Simulation summary

formula; symmetry; system; theory; remark; result
Mn2GeO4; -; (010) film, about 14 Å thick; HISS; not the ground state; maximum local spin moment 4.384 μB
Sc₂SiS (112̄0) surface; R3̄m; film thickness 3.7 Å; DFT-PBEsol; -; E_vac − E_CBM 4.09 eV